Simulation summary

Calculations on W2P in I41/amd with PET-OMat-S (machine-learned potential) yield a formation energy of 0.43 eV/atom.